{"compound": "cubic Sr2CoTaO6", "space_group": "No. 225", "system": "V_O defect", "method": "r2SCAN with HSE06 band edges", "remark": "further charges may be stable", "number of singly occupied orbitals in the +2 charge state": 0.00, "number of singly occupied orbitals in the +1 charge state": 1, "number of singly occupied orbitals in the 0 charge state": 0.00}
{"compound": "orthorhombic MgTa2S4(010) surface", "space_group": "No. 44", "system": "half a plane of Mg termination above 2 S", "method": "DFT (r2SCAN)", "outward shift δz of outer Mg atoms with respect to mid-slab [Å]": -0.17}
{"compound": "monoclinic Ba3As14", "space_group": "No. 14", "system": "Se_As defect, at (0.39, 0.56, 0.82), Wyckoff 4e, for the growth condition that minimizes the defect's E_f", "method": "r2SCAN+rVV10 with HSE06 band edges", "midgap formation energy [eV]": 1.49}
{"compound": "olivine magnesium orthogermanate", "system": "V_O defect, Wyckoff 8d, x = 0.16, y = 0.52, z = 0.27", "method": "hybrid DFT (HSE06)", "remark": "further charges may be stable", "transition level (2+/0) above Ev [eV]": 2.54, "transition level (2+/0) below Ec [eV]": 2.93}
{"compound": "rock-salt titanium mononitride(110) surface", "system": "half a plane of TiN termination above TiN", "method": "DFT (r2SCAN)", "direction-averaged surface stress (tensile positive) [N/m]": 2.3}
{"compound": "CH3CoNa3O7P2", "space_group": "P21/m", "system": "(001) surface, ending in 2 Na over O", "method": "r2SCAN+rVV10", "E_surf [J/m2]": 0.69}
{"compound": "triclinic C2H8Br3CuNO(011) surface", "space_group": "No. 2", "system": "Cu termination above OH", "method": "r2SCAN+rVV10", "E_surf [J/m2]": 0.30}
{"compound": "orthorhombic ErIrGa(100) surface", "space_group": "No. 62", "system": "Er termination above Ga", "method": "DFT (r2SCAN)", "E_surf [J/m2]": 1.49}
{"compound": "Ca2MnIr3", "space_group": "R-3m", "system": "(0001) surface, ending in half a plane of Mn over Ca", "method": "DFT (r2SCAN)", "direction-averaged surface stress (tensile positive) [N/m]": 3.1}
{"compound": "monoclinic Y2MoCrSi2C(100) surface", "space_group": "No. 8", "system": "Y termination above C", "method": "DFT (r2SCAN)", "work function φ [eV]": 2.33}
{"compound": "monoclinic hafnium dioxide", "space_group": "No. 14", "system": "In_Hf-N_O complex", "method": "hybrid DFT (HSE06)", "metastable acceptor level (0/-) above Ev [eV]": 2.06, "metastable acceptor level (0/-) below Ec [eV]": 3.62, "metastable double acceptor level (-/2-) above Ev [eV]": 2.00, "metastable double acceptor level (-/2-) below Ec [eV]": 3.69}
{"compound": "tetragonal CdZnTe2(112) surface", "space_group": "No. 115", "system": "Te termination above CdZn", "method": "r2SCAN+rVV10", "direction-averaged surface stress (tensile positive) [N/m]": 0.4}
{"compound": "orthorhombic SrPdIn2", "space_group": "No. 63", "system": "dilute Sc solute", "method": "DFT (r2SCAN)", "remark": "it replaces Sr; with a chemical potential of -1.25 eV for the replaced atom", "enthalpy of solution from the pure element [eV]": -0.50}
{"compound": "ZrS2", "space_group": "R-3m", "system": "Co on Zr's site, in the growth that favours it most", "method": "r2SCAN+rVV10 with HSE06 band edges", "midgap formation energy [eV]": 1.90}
{"compound": "orthorhombic Mg2GaSbN4", "space_group": "No. 31", "system": "Mg_Ga defect", "method": "DD-RSH-CAM", "remark": "further charges may be stable", "acceptor level (0/-) above Ev [eV]": 1.03, "acceptor level (0/-) below Ec [eV]": 2.19}
{"compound": "hexagonal Li2Ba2SbAs", "space_group": "No. 187", "system": "O_Sb defect, growth conditions giving the lowest defect formation energy", "method": "r2SCAN+rVV10 with HSE06 band edges", "midgap formation energy [eV]": 1.53}
{"compound": "cubic In7AlP8(100) surface", "space_group": "No. 216", "system": "half a plane of In termination above 4 P", "method": "r2SCAN+rVV10", "E_surf [J/m2]": 1.11}
{"compound": "triclinic copper(II) tungstate(001) surface", "space_group": "No. 2", "system": "O termination above CuO", "method": "DFT (r2SCAN)", "local magnetic moment of the topmost Cu atoms [Bohr magnetons]": 0.66}
{"compound": "tetragonal Zn5TeSe4", "space_group": "No. 119", "system": "F_Te defect", "method": "r2SCAN with HSE06 band edges", "transition level (+/-) above Ev [eV]": 1.40, "transition level (+/-) below Ec [eV]": 0.67}
{"compound": "orthorhombic LuBiO3(001) surface", "space_group": "No. 62", "system": "2 O termination above O", "method": "DFT (r2SCAN)", "energy separation of unfilled surface states below the conduction-band bottom [eV]": 0.73, "direction-averaged surface stress (tensile positive) [N/m]": 1.4}
{"compound": "tetragonal ThNI (thorium nitride iodide)", "space_group": "No. 129", "system": "N_i defect, growth conditions giving the lowest defect formation energy", "method": "r2SCAN+rVV10 with HSE06 band edges", "defect formation energy of the -3 charge state for EF at the valence band edge [eV]": 12.08}
{"compound": "BiRhSe", "space_group": "P213", "system": "Bi vacancy", "method": "r2SCAN with HSE06 band edges", "double donor level (2+/+) above Ev [eV]": 0.06, "double donor level (2+/+) below Ec [eV]": 0.65, "donor level (+/0) above Ev [eV]": 0.46, "donor level (+/0) below Ec [eV]": 0.24}
{"compound": "monoclinic Sr2YAg5S6", "space_group": "No. 12", "system": "H_i defect, growth conditions giving the lowest defect formation energy", "method": "r2SCAN with HSE06 band edges", "midgap formation energy [eV]": 1.44}
{"compound": "cubic TaMnRuRh(111) surface", "space_group": "No. 216", "system": "half a plane of Rh termination above Mn", "method": "DFT (r2SCAN)", "work function φ [eV]": 4.19}